First-principles data

ruthenium at the symmetric [1-10] tilt boundary Σ3 (112) of fcc copper, with 1.6 solute atoms per square nanometre
functional: r²SCAN
remark: this method missed its lab check
min. E_seg, E(most stable segregation site) − E(most stable site in bulk Cu): -0.08 eV

Nd-doped rutile TiO2 with 2 Nd replacing Ti and 1 O vacancy per 8 formula units, stress-free P1 phase, most stable arrangement tested, ideal rutile frame with a ≤ b, single-domain state at fixed strain and 0 K
functional: r2SCAN+rVV10 with PBEsol's Born charges and ε∞
remark: this method missed its lab check; the rutile cell is partly reconstructed; undoped rutile TiO2 comes out much too soft
min. principal dielectric constant (static): 12.6
median eigenvalue of the static permittivity tensor εs: 24.1
largest principal static dielectric constant: 31.5

an extra Ir atom in amorphous Ta4N, relaxed from the largest voids, mean over sites
functional: r²SCAN
remark: not checked against measurements; a learned potential made the glass
solution energy relative to bulk Ir: -1.39 eV

gas-phase reaction InBr3(NCMe) → InBr3 + MeCN, NCMe: acetonitrile
functional: a collision-limit estimate on ωB97M(2)//PBE0-D3(BJ)
remark: not checked against measurements
upper-limit estimate of log10(k∞ / s⁻¹) at T = 200 °C: 7.9
upper-limit estimate of log10(k∞ / s⁻¹) at T = 300 °C: 9.5
upper-limit estimate of log10(k∞ / s⁻¹) at T = 400 °C: 10.6

single Pt adatom on suspended graphene with one C vacancy, biaxially stretched by 6%
functional: HSE06+rVV10 on r2SCAN+rVV10 geometries
remark: not checked against measurements; leaving the opening costs more
out-of-plane migration barrier through the layer from the landing site: 1.02 eV

layered Ruddlesden-Popper perovskite Sr3Ti2O7, (001) film at -3% biaxial strain, space group Ccce
functional: r2SCAN+rVV10
remark: not checked against measurements
average distance from Sr to its bonded neighbors: 2.644 Å
shortest Sr bond length: 2.513 Å
CN_eff(Sr): 9.3
maximum Sr displacement from the ideal position: 0.07 Å
average distance from Ti to its bonded neighbors: 1.929 Å
shortest Ti bond length: 1.901 Å

zinc-blende boron monophosphide, Zr-on-B substitution (Zr_B)
functional: DD-RSH-CAM
remark: this method missed its lab check on levels
no-phonon line energy for hole trapping by the defect in charge state 0: 1.62 eV

isolated neutral Fe–Co diatomic system, lowest state found, positive when the dipole vector (− to +) points toward Co
functional: scalar-relativistic r2SCAN
net electric dipole at a pair distance of 0.25 Å: 0.05 D
net electric dipole at a pair distance of 0.3 Å: -0.88 D
net electric dipole at a pair distance of 0.35 Å: -1.23 D
net electric dipole at a pair distance of 0.4 Å: -2.79 D
net electric dipole at a pair distance of 0.45 Å: -0.60 D
net electric dipole at a pair distance of 0.5 Å: -0.41 D

gas-phase DEA reaction FeOBr + e⁻ → FeBr + O⁻
functional: CCSD(T)//ωB97X-D3(BJ)
remark: not checked against measurements; some of this molecule's thresholds have a large triples correction; a ground state's spin is unsure
0 K thermochemical threshold energy: 3.44 eV

indium zinc oxide (amorphous, 5 In per 1 Zn), O atom (bonded to 3 In; 2.70 Å from the defect) at an O vacancy (charge 0; the missing O was bonded to 3 In; nearest metals In at 1.9 Å, In at 2.5 Å, In at 2.5 Å, In at 3.1 Å and In at 3.3 Å)
functional: r²SCAN
remark: not checked against measurements; a learned potential made the glass; it may ionize in a larger cell; with the core hole its sign may differ
O 1s binding energy shift in the initial-state approximation, relative to the O mean in the pristine film: -0.05 eV
O 1s BE shift (initial state only, same atom, defective minus pristine): 0.30 eV

gas-phase reaction SiI(NMe2)3 → Si(NMe2)3 + I
functional: a collision-limit estimate on ωB97M-V//PBE0-D3(BJ)
remark: not checked against measurements
upper-limit estimate of log10(k∞ / s⁻¹) at T = 200 °C: -20.5
upper-limit estimate of log10(k∞ / s⁻¹) at T = 300 °C: -13.9
upper-limit estimate of log10(k∞ / s⁻¹) at T = 400 °C: -9.3

clean GaN (11-20) facet, reaction H2O(g) → OH* + H* (dissociative adsorption; OH goes to the Ga atom and H to the N atom) at two bonded surface atoms (bare Ga and bare N), in-plane supercell area 1.14 nm²
functional: ωB97M-V//r2SCAN+rVV10
remark: r2SCAN+rVV10 missed its lab check on barriers
transition-state energy relative to the adsorbed state: 1.18 eV
transition state energy with respect to the isolated reactants: -0.34 eV
energy barrier of the reverse step: 1.35 eV

Cl substituting for Ni at the coincidence interface of NiAl(110) with bcc Ta(110), substituting on the most compressed Ni site, one solute atom per 0.70 nm², matched at 2:3 surface cells, rotated by 0°, Ta strained by 0.1% and 0.1%
functional: r²SCAN
remark: not checked against measurements; an idealized interface, with no sites tried inside the Ta
energy change on moving the solute from a substitutional site in bulk NiAl to the segregation site: 0.18 eV

the second transition state in the aqueous cleavage of the Hf-O bond of Hf(OH)3-OHf(OH)3 (a cluster model of HfO2) by H2SO4, 3 further explicit waters, etchant at 1 mol/L, its parts already together, a path on which the metal first binds the new group; at this point: H transfer
functional: ωB97M-V/SMD//B3LYP-D4
Wiberg bond order (WBO) of the hafnium–oxygen bond to the leaving group: 0.34
IAO net charge q(Hf) of the central atom: 1.75 e
net atomic charge of the leaving O from IAO population analysis: -0.75 e

amorphous mixed oxide of indium, gallium and zinc in the atomic proportions 1:3:2, O atom (neighbours Ga at 1.84 Å (which has 3 O), Ga at 1.89 Å (4 O), Zn at 2.01 Å (4 O); 1.87 Å from the defect) at an O vacancy holding one H (charge -1; as H on metal; the missing O was bonded to 3 Ga; nearest metals Ga at 1.4 Å, In at 2.1 Å, Zn at 2.4 Å, Ga at 3.3 Å and Ga at 3.4 Å)
functional: r2SCAN ΔSCF
remark: not checked against measurements; a learned potential made the glass; metals trap two of the electrons, and in HSE06 such forms are almost never as stable as charge +1; without the cell's charged background, about 0.2 eV higher per unit of positive charge
O 1s core-level shift (CLS) from the mean O binding energy in the pristine film: -0.48 eV

the aqueous cleavage of the Si-O bond of SiF3-OSiH3 (a cluster model of SiO2) by water, 3 further explicit waters, in pure water, an alternative to the lowest path found, associative path
functional: DLPNO-CCSD(T)/CBS//B3LYP-D4 plus ωB97M-V/SMD solvation
remark: this method missed its lab check
Gibbs free energy barrier at 25 °C (largest rise from the reactants or any preceding minimum): 38.5 kJ mol⁻¹

interstitial H in amorphous In-Zn oxide (In:Zn = 1:2)
functional: DD-PBE0
remark: a learned potential made the glass; not checked against measurements
inter-site standard deviation of the lowest single-step proton migration barrier between O atoms, charge +1: 0.25 eV

RuAl(110) (clean surface), Cl atom (bonded to Mo, and to Ru of the surface) of intact adsorbed MoOCl4, surface coverage 1.00 nm⁻²
functional: PBEsol ΔSCF on r2SCAN+rVV10 geometries
remark: not checked against measurements; at best metastable, as a reacted form is lower
Cl 2p3/2 XPS chemical shift referenced to Cl bonded to Mo in the free MoOCl4 molecule after addition of the adsorbate-free surface's work function: -2.56 eV

Hf0.5Zr0.5O2 (polar orthorhombic, Pca2_1) co-doped with Al on 12.5% and Ti on 6.25% of cation sites, with charge-compensating vacancies on 3.12% of the O sublattice, mechanically free, single Hf13Zr13Al4Ti2O62 SQS, monodomain, long axis as 1, polarization as 3, sign of P taken from the fluorite reference
functional: LDA
remark: not checked against measurements; a more distorted form of the stress-free polar phase is lower; uncertain, as one strain is very soft
d33 piezoelectric coefficient: -5.3 pm/V
d31 piezoelectric coefficient: -3.4 pm/V
d32 piezoelectric coefficient: -0.2 pm/V
d15 piezoelectric coefficient: -6.0 pm/V
d24 piezoelectric coefficient: 8.2 pm/V

amorphous In-Ga oxide (In:Ga = 2:1), O atom (of a hydroxyl; neighbours Ga at 1.98 Å (which has 5 O), Ga at 2.10 Å (5 O), In at 2.14 Å (6 O); H at 1.005 Å; 1.01 Å from the defect) at interstitial H (charge +1; as a hydroxyl; nearest metals Ga at 2.5 Å, Ga at 2.6 Å, In at 2.7 Å, In at 2.8 Å and In at 2.9 Å)
functional: r²SCAN
remark: not checked against measurements; a learned potential made the glass; without the cell's charged background, about 0.2 eV higher per unit of positive charge; with the core hole its sign may differ
O 1s binding energy shift in the initial-state approximation, relative to the O mean in the pristine film: 0.93 eV
O 1s BE shift (initial state only, same atom, defective minus pristine): 1.14 eV

charge-compensated Ga-doped tetragonal Hf0.5Zr0.5O2 (P42/nmc) with Ga on 18.8% of cation sites and vacancies on 4.69% of O sites, fully relaxed, single Hf13Zr13Ga6O61 SQS
functional: r2SCAN+rVV10
remark: the tetragonal cell is distorted, and is tetragonal only on average
V/N_cation: 32.95 Å³

low-cristobalite SiO2 (101) facet terminated by single silanols at 4.9/nm², surface O atom (bonded to H and Si, and to Al of the adsorbate; donating an H bond to O; 0.1 Å below the adsorbate-free surface's top heavy atom) beside the adsorbed product of the step O-AlMe2* + H → O-AlMe(CH2)* + H2 (earlier: AlMe3 monomer binds at O-H and loses Me as CH4), surface coverage 0.61 nm⁻²
functional: r2SCAN ΔSCF on r2SCAN+rVV10 geometries
remark: its lab check passed, but had no case like this; the product may have lower forms
O 1s XPS binding energy referred to the vacuum level of the surface before adsorption and calibrated to a single measured peak: 539.78 eV
O 1s relative binding energy (substrate line set to zero): 1.81 eV
O 1s initial-state shift vs. the substrate line: 1.55 eV
O 1s XPS shift due to final-state effects, measured from the substrate's own peak: 0.26 eV

(111) face of germanium capped with hydrogen atoms, reaction SiH3(g) + H* → SiH4(g) (abstraction by a radical) at a surface Ge atom, in-plane supercell area 1.25 nm²
functional: HSE06-D3(BJ)//r2SCAN+rVV10
remark: r2SCAN+rVV10 missed its lab check on barriers; its electronic state is in doubt; no saddle was found; the barrier from the intact adsorbed state is unknown
maximum uphill energy along the full pathway through desorption, from any state to any later one: 0.25 eV

Si(100)-p(2×2) (clean, buckled dimers), O atom (bonded to H and C) of intact adsorbed EtCOOH, surface coverage 0.85 nm⁻²
functional: PBEsol ΔSCF on r2SCAN+rVV10 geometries
remark: not checked against measurements
core-level O 1s binding-energy shift (relative to O bonded to H and C in gaseous EtCOOH): -2.80 eV

amorphous HfO2 with 6.7×10¹⁴ OH/cm², reaction [C4H9S]* + Hf(MeCp)2Me2 → Me* + [C4H9S]Hf(MeCp)2Me (Hf(MeCp)2Me2 = dimethylbis(methylcyclopentadienyl)hafnium) at a full inhibitor layer of butanethiol (bound by BuSH + OH* → C4H9S* + H2O; 3.3 per nm²), less one molecule per cell,, in-plane cell area 1.19 nm²
functional: HSE06-D3(BJ)//r2SCAN+rVV10
remark: not checked against measurements; one patch of a glass that a learned potential made
TS energy relative to separated reactants: 0.31 eV
ΔE‡ (from the adsorbed state): 1.30 eV
reaction energy with the products still adsorbed, referenced to the separated reactants: 0.23 eV
reaction energy from the separated reactants to the separated products: 1.73 eV

hafnon (hafnium(IV) silicate), N-on-O substitution (N_O), charge -1, Cs symmetry, atom: the defect's N, with 1 Si and 2 Hf as neighbours
functional: r²SCAN
single-atom spring constant k_max along the stiffest direction with all other atoms clamped: 52.9 eV/Å²
intermediate principal value of the onsite force-constant tensor Φii (all other atoms clamped): 18.4 eV/Å²
smallest eigenvalue of the on-site force-constant matrix with all other atoms held fixed: 6.66 eV/Å²

the gas-phase ligand exchange ZrCl4 + Zn(C2H5)2 → Zr(C2H5)Cl3 + Zn(C2H5)Cl
functional: r2SCAN-D4//ωB97X-D3(BJ)
remark: not checked against measurements; the saddle lies below the separated products
enthalpy of activation at 298 K (singlet pathway, from separated reactants): -17.8 kJ mol⁻¹

isolated neutral Ta–Ir diatomic system, ΔE = E_pair − ΣE_atom, lowest electronic state identified
functional: scalar-relativistic PBE0
remark: not checked against measurements; lacks spin-orbit coupling, which matters here
V(r = 1.8 Å): -2.308 eV
V(r = 2 Å): -5.034 eV

indium zinc oxide (amorphous, 1 In per 1 Zn), In atom (bonded to 5 O at 2.05 to 2.45 Å), undefected host, quenched structure no. 2
functional: r2SCAN with semicore states
remark: such values missed their lab check, which had only other elements; a learned potential made the glass; the sign means little, as η is near 1
QCC C_Q for In-115: -225 MHz

amorphous mixed oxide of indium, gallium and zinc in the atomic proportions 1:3:6, Zn atom (bonded to 4 O at 1.91 to 1.99 Å), undefected host, quenched structure no. 2
functional: HSE06 on r2SCAN geometries
remark: such values missed their lab check; a learned potential made the glass
⁶⁷Zn quadrupolar coupling constant C_Q: -14.5 MHz

diffusion of the pair of substitutional Cu and a vacancy on N sites along the Σ5 (310)[001] symmetric tilt grain boundary in rock-salt TiN
functional: RPBE
remark: not checked against measurements
ΔEm ([001]): 4.31 eV
ΔEm ([1-30]): 3.33 eV
lowest-direction migration energy relative to bulk: 0.77 eV
migration barrier in the easiest direction minus the bulk's, plus the segregation energy: -3.34 eV

N2H4* dissociation to NH2NH* and H* on the Ru(0001) surface with 1.3 preadsorbed EtCp ligands per nm², slab cell with a surface area of 1.59 nm²
functional: harmonic transition-state theory on optB88-vdW//rev-vdW-DF2
remark: the same calculation in rev-vdW-DF2 missed its lab check on clean surfaces' barriers; any barrier to entering the layer is left out
log10 of the reactive sticking probability at 300 °C, assuming no blocking by the layer: 0.0